compound; symmetry; method; density of states within about 0.4 eV of the Fermi level [states/eV per atom]; spin polarisation near the Fermi level [%]; largest spin moment on one atom [μB]
IrCo9; P-6m2; r2SCAN; 0.856; -57.74; 1.965